Co<sub>2</sub>BS<sub>4</sub> in Fd-3m, cubic | PBE | net moment: 0.0 μB per atom
LaIrAl<sub>4</sub>Si<sub>2</sub> in P4/mmm, tetragonal | PBE | density: 5.56 g/cm³ | energy above competing phases: -62 meV/atom | cohesive energy: 4.96 eV/atom | states at Fermi level: 0.33 per eV per atom
Cu<sub>2</sub>MgNi<sub>2</sub>O<sub>5</sub> in C2/m, monoclinic | r2SCAN | net moment: 0.0 μB per atom
LaRhAsO in P4/nmm, tetragonal | r2SCAN | energy of formation: -2.2 eV per atom